Calculated properties

crystal & case & theory & remark & oxygen-17 quadrupolar coupling C_Q [MHz] \\
\hline
amorphous-phase InGaZnO$_{4}$ & O atom (bonded to 1 In, 1 Ga and 2 Zn; 2.68 Å from the defect) at interstitial H (charge -1; as H on metal; nearest metals Zn at 1.7 Å, In at 1.9 Å, Zn at 2.4 Å, In at 3.1 Å and Ga at 3.5 Å) & HSE06 on r²SCAN geometries & such values missed their lab check; a learned potential made the glass; usually not the lowest form at this charge & -2.06 \\
amorphous In-Ga-Zn oxide (In:Ga:Zn = 1:1:2) & O atom (bonded to 2 Ga and 1 Zn; 2.49 Å from the defect) at an O vacancy holding one H (charge -1; as H on metal; the missing O was bonded to 2 Ga and 1 Zn; nearest metals In at 1.8 Å, Zn at 2.1 Å, Ga at 2.7 Å, In at 3.0 Å and Ga at 3.1 Å) & HSE06 on r²SCAN geometries & such values missed their lab check; a learned potential made the glass; it may ionize in a larger cell; metals trap two of the electrons, and in HSE06 such forms are almost never as stable as charge +1 & 6.20 \\
amorphous In-Ga-Zn-O (In:Ga:Zn = 2:2:1) & O atom (bonded to 3 In and 1 Zn at 2.12 to 2.25 Å), defect-free, quenched sample 8 & HSE06 on r²SCAN geometries & such values missed their lab check; a learned potential made the glass & 2.47 \\
amorphous In-Ga-Zn-O (In:Ga:Zn = 2:1:1) & O atom (bonded to 1 Ga and 3 Zn; 3.74 Å from the defect) at an O vacancy holding one H (charge -1; as H on metal; the missing O was bonded to 1 In, 1 Ga and 1 Zn; nearest metals Zn at 1.9 Å, In at 2.2 Å, Ga at 2.4 Å, Ga at 3.0 Å and Ga at 3.4 Å) & HSE06 on r²SCAN geometries & such values missed their lab check; a learned potential made the glass; metals trap two of the electrons, and in HSE06 such forms are almost never as stable as charge +1; includes a lasting rearrangement of the glass & 4.16 \\